First-principles data

1. monoclinic HfO2 (P21/c), Al on Hf's site next to Y on Hf's site, charge -1, spin 1/2, about C1 symmetry, nucleus: O with 3 Hf at 2.10 to 2.15 Å and 1 O at 2.17 Å, 2.17 Å from the atom with the most spin: hybrid DFT (HSE06) (remark: this charge is never the stable one) ¹⁷O A_iso -71.8 MHz, axial component of the ¹⁷O hyperfine tensor, (A∥ − A_iso)/2 -70.9 MHz, nuclear quadrupole coupling constant of ¹⁷O -6.06 MHz, electric field gradient asymmetry parameter 0.25, net unpaired spin inside the atomic Voronoi polyhedron 0.429 electrons, s contribution to the site's PAW-sphere spin magnetisation 0.012 electrons